compound & system & functional & remark & result \\
\hline
Mn_Ti at the 180° domain wall parallel to (100) in the tetragonal phase of BaTiO$_3$ & a and b locked to those of SrTiO$_3$, defect with q = 0 at (0.5, 0.5, 0.5) (non-polar parent cell, fractional), A$_{wall}$ = 65 Å² per defect & r²SCAN+rVV10 & not checked against measurements & domain-wall binding energy of the defect (positive = bound) 0.010 eV; abs(E$_{domain}$ 1 − E$_{domain}$ 2) of the defect 0.000 eV \\
non-crystalline In-Ga oxide of metal composition In:Ga = 3:1 & In atom (bonded to 5 O at 2.14 to 2.18 Å), pristine structure from quench run 1 & HSE06 on r²SCAN geometries & such values missed their lab check, which had only other elements; a learned potential made the glass & quadrupole coupling constant C_Q of ¹¹⁵In 240 MHz \\
the aqueous cleavage of the Si-Cl bond of Si(OH)3-Cl by HF & 3 further explicit waters, etchant at 1 mol/L, direct path with no adduct & r²SCAN-D4/SMD//B3LYP-D4 & this method missed its lab check & ΔG of the reactant complex vs. separated reactants (25 °C) 11.1 kJ mol⁻¹; G$_{rel}$ of the TS (Si–F formation + Si–Cl scission + 2 H transfers, 25 °C, zero at isolated reactants) 41.0 kJ mol⁻¹; free energy of the product complex with respect to the isolated reactants at 25 °C -40.2 kJ mol⁻¹ \\
amorphous indium gallium zinc oxide with an atomic ratio of In:Ga:Zn = 5:1:6 & In atom (with a share of the trapped electrons; neighbours O at 2.22, 2.27, 2.31 and 2.62 Å; nearest metal Zn at 2.91 Å; 2.6 Å from the defect) at an O vacancy holding one H (charge -1; as H on metal; the missing O was bonded to 4 In; nearest metals In at 1.7 Å, In at 2.2 Å, In at 2.3 Å, In at 2.6 Å and In at 3.7 Å) & LAK ΔSCF on r²SCAN geometries & not checked against measurements; a learned potential made the glass; it may ionize in a larger cell; metals trap two of the electrons, and in HSE06 such forms are almost never as stable as charge +1; without the cell's charged background, about 0.2 eV higher per unit of positive charge & ΔE$_B$(In 3d) with respect to the pristine-film In average -0.63 eV \\
HfO$_2$ (monoclinic, (001) orientation) on SiO$_2$ (amorphous) & Hf atom (bonded to 6 O at 1.95 to 2.27 Å; 2.3 Å from the defect's centre; 1.4 Å into the monoclinic HfO2 from the interface) at an O vacancy (charge +2; 1.5 Å into the monoclinic HfO2 from the interface) in a stack & PBEsol ΔSCF on HSE06 geometries & atoms' shifts narrowly missed their lab check; one small model of the interface; the frozen core made Hf's shifts 21% too large in test molecules & Hf 4f core-level shift relative to the mean binding energy inside the defect-free monoclinic HfO$_2$ 1.49 eV; Hf 4f initial-state BE shift relative to the average for atoms inside pristine monoclinic HfO$_2$ 1.46 eV; Hf 4f core-level shift due to final-state effects, taking as reference the mean line inside the defect-free monoclinic HfO$_2$ layer 0.03 eV \\
amorphous indium gallium zinc oxide with an atomic ratio of In:Ga:Zn = 1:3:2 & In atom (bonded to 5 O; 3.84 Å from the defect) at an O vacancy (charge +2; the missing O was bonded to 3 Ga; nearest metals Ga at 1.7 Å, Ga at 1.9 Å, Zn at 3.1 Å, Zn at 3.3 Å and Ga at 3.4 Å) & HSE06 on r²SCAN geometries & such values missed their lab check, which had only other elements; a learned potential made the glass; includes a lasting rearrangement of the glass & quadrupole coupling constant C_Q of ¹¹⁵In -260 MHz \\
R-type BN bilayer whose stacking order changes from Ab Bc to Ab Ca as one layer slides over the other & layers pressed together at 2 GPa, registry given from bottom to top, anions as capital letters & rev-vdW-DF2 & not checked against measurements & lattice constant a (taken from the isolated layer and kept fixed) 2.509 Å; change in the electrostatic potential rise from the vacuum below to the vacuum above -386.4 mV; switchable vertical polarization in 2D (half the absolute difference in areal dipole density between the two states) 1.711 pC/m; single-layer 2D elastic constant C$_{11}$ 290.0 N/m; single-layer 2D elastic constant C$_{12}$ 63.8 N/m \\
protonolysis reaction TiBr4 + (CH3)2NNH2 → Ti(CH3N(CH3)NH)Br3 + HBr in the gas phase & - & ωB97M-V//ωB97X-D3(BJ) & this method missed its lab check on transition metals' reaction enthalpies & enthalpy of reaction at 298 K -17.2 kJ mol⁻¹; reaction free energy ΔG at 100 °C and 1 bar -11.4 kJ mol⁻¹; reaction free energy ΔG at 200 °C and 1 bar -10.0 kJ mol⁻¹; reaction free energy ΔG at 300 °C and 1 bar -8.8 kJ mol⁻¹; reaction free energy ΔG at 400 °C and 1 bar -7.8 kJ mol⁻¹ \\